Calculated properties

Mg4MnRu3Al4 [Immm] by MACE-MPA-0 (machine-learned potential) → volume per atom 18.7 A^3/atom